Cu2SiO3 (space group Cmc2_1, no. 36) was studied in r2SCAN-L, where its mean σ_iso(²⁹Si) equals 411 ppm and its site-to-site variation in ²⁹Si isotropic magnetic shielding equals 0 ppm.